Computed values

theta-Al2O3 (C2/m), H_{i}-Hf_{Al} associate, most stable geometry for each charge state
functional: DD-r²SCAN
remark: the pair may not be bound; not checked against measurements
P_min (q = +2, E_F at VBM), lowest principal value of the elastic dipole tensor P_ij (P > 0 for expansion): 15.0 eV
elastic dipole tensor, middle principal component, q = +2, E_F at VBM, positive if the defect expands the lattice: 22.1 eV
largest principal value of the elastic dipole tensor in charge state +2 with the Fermi level at the VBM (positive for lattice expansion): 22.7 eV

zinc-blende ZnS (F-43m), interstitial Co
functional: HSE06
remark: a lower state may be missing; less sure for a partly filled d or f shell; the host's gap may be too narrow; this method missed its lab check
(2+/+) charge transition level above the VBM: 0.87 eV
(2+/+) charge transition level below the CBM: 2.50 eV
(+/0) charge transition level above the VBM: 3.27 eV
(+/0) charge transition level below the CBM: 0.11 eV

4H-SiC:S (P63mc, [S] = 3.0×10²¹ cm⁻³, 6.25% of C sites), periodic array of neutral dopants, site beside 4 Si (hexagonal), at the undoped r2SCAN lattice, a competing form, moved to the site beside 4 Si (quasi-cubic), site symmetry 3m
functional: r2SCAN
remark: not checked against measurements
energy relative to the preferred configuration with 3m site symmetry: 0.18 eV
mean NN distance d_NN of S: 2.253 Å
shortest bond length around S: 2.138 Å
longest bond length around S: 2.291 Å
S displacement from the substitutional site: 0.06 Å

Si, N_{i}-Bi_{Si} associate, charge +1, spin 1/2, about Cs symmetry, nucleus: Si with 4 Si at 2.34 to 2.36 Å, 3.73 Å from the atom with the most spin, mean of 2 alike
functional: HSE06
remark: sensitive to the k-mesh
local spin population from Voronoi analysis: 0.027 electrons
site-projected net spin of s character (PAW sphere): 0.003 electrons
site-projected net spin of p character (PAW sphere): 0.009 electrons
integrated d spin density inside the atomic PAW sphere: 0.001 electrons

AlN, H_{i}-Li_{Al} associate, charge 0, spin 1/2, about Cs symmetry, nucleus: N with 3 Al at 1.82 to 1.85 Å and 1 Li at 1.89 Å, 3.41 Å from the atom with the most spin, mean of 2 alike
functional: HSE06
smallest-magnitude principal value of the ¹⁴N hyperfine tensor: -0.03 MHz
nitrogen-14 hyperfine interaction tensor eigenvalue with the middle absolute value: -0.07 MHz
largest-magnitude principal value of the ¹⁴N hyperfine tensor: 4.04 MHz
core spin-polarisation contribution to the ¹⁴N Fermi contact term: -1.26 MHz

α-cristobalite SiO2(101) surface with 4.9 single silanol groups per nm², band of the bend of CH bonded to two C and Hf (mixed with the C-C stretch of CH bonded to two C and Hf; umbrella of CH3 bonded to N; the highest in wavenumber of 6 such; 3 modes per cell) at the reacting site before the step O-Hf(C5H5)(NMe2)(OH)* + H2O → O-Hf(C5H5)(OH)2* + HNMe2 (earlier: HfCp(NMe2)3 binds at O-H and loses NMe2 as HNMe2, then H2O replaces the grafted group's NMe2 with OH, releasing HNMe2), 1.6 nm² surface cell
functional: r²SCAN+rVV10
remark: not checked against measurements
absolute IR intensity A per cell (E-field perpendicular to the surface): 3.3 km/mol

amorphous oxide with a metal composition of In:Ga:Zn = 1:2:1, O atom (neighbours Ga at 1.85 Å (which has 4 O), In at 2.01 Å (5 O), In at 2.09 Å (5 O)), pristine, quenched model 5
functional: LAK ΔSCF on r²SCAN geometries
remark: not checked against measurements; a learned potential made the glass
O 1s core-level shift (CLS) from the mean O binding energy in the pristine film: -0.64 eV

gallium zinc oxide (amorphous, 1 Ga per 2 Zn), O atom (bonded to 1 Ga and 2 Zn; 3.05 Å from the defect) at interstitial H (charge +1; as a hydroxyl; nearest metals Zn at 2.4 Å, Ga at 2.4 Å, Zn at 2.5 Å, Zn at 2.7 Å and Ga at 2.9 Å)
functional: r2SCAN
remark: not checked against measurements; a learned potential made the glass; without the cell's charged background, about 0.2 eV higher per unit of positive charge; with the core hole its sign may differ
initial-state O 1s core-level binding energy shift relative to the O average in the defect-free film: -0.15 eV
initial-state O 1s core-level binding energy shift relative to the same atom in the defect-free structure: 0.47 eV

bare Mo(110), gain peak (mostly the antisymmetric deformation of CH3 bonded to C) in the infrared difference spectrum (after less before, reacting groups only, field normal to the surface, 20 cm-1 line width) of the step AlMe2(OiPr) → AlMe(OiPr)* + Me*, 1.1 nm² cell
functional: r²SCAN+rVV10
remark: not checked against measurements; the product may have lower forms
ΔI_IR gained per cell (equal-height single line): 5.8 km/mol

gallium zinc oxide (amorphous, 2 Ga per 1 Zn), O atom (bonded to 3 Ga and 1 Zn; 2.63 Å from the defect) at an O vacancy holding one H (charge +1; as H on metal; the missing O was bonded to 3 Ga; nearest metals Ga at 1.7 Å, Ga at 2.1 Å, Ga at 3.0 Å, Ga at 3.0 Å and Zn at 3.1 Å)
functional: LAK on r²SCAN geometries
remark: such values missed their lab check; a learned potential made the glass
¹⁷O NMR quadrupolar coupling parameter C_Q: -2.64 MHz

the reaction Rh(C2H4)2(Cp)* → Rh(C2H4)2* + (Cp)* on Rh(211) precovered with 1.7 (Cp) per nm², 1.78 nm² cell
functional: harmonic transition-state theory on r²SCAN+rVV10//rev-vdW-DF2
remark: the same calculation in rev-vdW-DF2 missed its lab check on clean surfaces' barriers; the layer rearranges into a higher form than its reference, and a lower one may exist; an adsorbate's ring lies on the surface, and has nearly left its metal; an adsorbed state may be short-lived; the saddle has no imaginary mode on a rigid slab; the search may have missed a lower arrangement of the layer; the saddle is mainly another motion than the bond's breaking; the slab's lower magnetic state isn't used; may be too fast, as any rise to the separated fragments isn't counted
lg(k_fwd/s⁻¹) at 200 °C: 8.8
lg(k_fwd/s⁻¹) at 300 °C: 9.5
lg(k_fwd/s⁻¹) at 400 °C: 10.0

tetragonal Al3Ru2 (I4/mmm), freestanding (101) thin film (t = 1.86 nm), 31-layer slab, Al-terminated on both sides, outermost Al–Al interlayer spacing 0.58 Å before relaxation, transport along [010] at 300 K
functional: PBEsol + non-self-consistent spin-orbit coupling on rescaled r²SCAN geometries
remark: not checked against measurements
width-normalized ballistic conductance at ΔE_F = -0.2 eV: 12.0 G₀/nm
width-normalized ballistic conductance at ΔE_F = -0.1 eV: 14.4 G₀/nm
width-normalized ballistic conductance at ΔE_F = +0.1 eV: 11.2 G₀/nm
width-normalized ballistic conductance at ΔE_F = +0.2 eV: 9.67 G₀/nm

Ni(CO)3 adspecies on the Al termination of NiAl(100)
functional: rev-vdW-DF2
remark: some starts fell apart, so it may be short-lived
shortest adsorbate-to-substrate Ni–Al bond distance: 2.49 Å
shortest Ni(adsorbate)–Ni(surface) bond length: 2.72 Å
shortest adsorbate-to-substrate C–Al bond distance: 2.07 Å
longest nickel-carbon bond length in the adsorbate: 1.99 Å
longest carbon-oxygen bond length in the adsorbate: 1.17 Å

the reaction CH3C(O)2CHC(C)O* → CH3C(O)O* + CHC(C)O* on Ir(100)
functional: optB88-vdW//rev-vdW-DF2
remark: not checked against measurements
reaction energy with each species adsorbed separately: -0.78 eV

monoclinic Ga2O3, point defect P_{O}, O site type: 3 × Ga at mean 1.91 Å, spin polarization 0 μB at q = +1 and 1 μB at q = 0, metastable minimum used for q = +1
functional: HISS
remark: a lower electronic state was found; one charge is never the lowest (negative U); such values missed their lab check
vertical photoionisation energy for electron release from charge state 0: 4.18 eV

clean (100) surface of MgO, ligand transfer O* + TaF5 → O-TaF4* + F*, which hands F to a top Mg atom (originally bonded to 5 O), 1.41 nm² supercell
functional: r²SCAN+rVV10
remark: not checked against measurements; a halogen has also taken the site of a surface O
energy of reaction at the most stable site found, referenced to the separated reactants: -4.02 eV

Cu (Fm-3m), solute Pd on the (111) surface, unreconstructed, with the A step (close-packed, with a square microfacet), on the vicinal (557) surface with terraces 12.4 Å wide, one Pd per 7.6 Å of step, with Pd in place of a step-edge Cu atom
functional: PBEsol
remark: converged only to about 0.04 eV
work function change relative to the clean surface: 0.06 eV

RuTi (Pm-3m), Re on Ru's site
functional: optB86b-vdW on r²SCAN geometries
remark: not checked against measurements
solution energy of Re relative to bulk Re and bulk Ru: 0.41 eV

SiH3SiH2 adsorbed on Si-terminated tetragonal WSi2(112) precovered with 4.0 N(CH3)2 per nm², supercell area of 1.24 nm²
functional: optB88-vdW//rev-vdW-DF2
remark: the same calculation in rev-vdW-DF2 missed its lab check on clean surfaces
reaction energy of formation from gaseous SiH4 and gaseous H2: -0.52 eV
change in adsorption energy relative to the clean surface (positive = weaker binding): 0.45 eV

wurtzite GaN (P63mc), F on N's site next to Mn on Ga's site, charge -1, spin 5/2, about C1 symmetry, nucleus: Mn with 3 N at 2.04 to 2.09 Å and 1 F at 2.09 Å, part of the defect and with the most spin
functional: r²SCAN on HSE06 geometries
remark: not checked against measurements
⁵⁵Mn quadrupole coupling constant C_Q: 63.8 MHz

Ge vacancy near the interface between SiO2 and relaxed Si0.25Ge0.75(001), interface 2, 6.1 Å on the Si0.25Ge0.75 side, 3 Ge + 1 Si coordination at the site, E_F = E_V of Si0.25Ge0.75, vs. Ge
functional: HISS
remark: one site in one model; not converged with the cell's size; not checked against measurements
formation energy for a defect charge of +1: 4.02 eV

InGaZnO4 (R3m) with Sr on 11.1% of the Zn sites (1.4×10²¹ cm⁻³), crystal with Ga and Zn in separate layers, periodic array of neutral dopants, at the undoped r2SCAN lattice, site symmetry m
functional: r2SCAN
remark: not checked against measurements; the cell's shape limits the site symmetry
mean NN distance d_NN of Sr: 2.297 Å
shortest bond length around Sr: 2.248 Å
longest bond length around Sr: 2.315 Å
Sr displacement from the substitutional site: 0.09 Å
average bond length of the replaced host atom before doping: 1.987 Å

interstitial Ni in amorphous Ta3N5, charge state q = +2, electron chemical potential at midgap, average over the cells' most stable sites
functional: DD-PBE0 on r²SCAN geometries
remark: not checked against measurements; a learned potential made the glass
solution energy (atomic Ni reference): -4.82 eV

F2 adsorbed at the bare (001) face of monoclinic HfO2, coverage 0.95 per nm², reacted: split into 2 × F (on Hf), 1 F-F bond opened
functional: r²SCAN+rVV10
remark: the surface is metastable, as it has a lower form
Σq_Bader over the original adsorbate atoms: -1.50 e
E_vac(after adsorption) − E_vac(before adsorption): 0.46 eV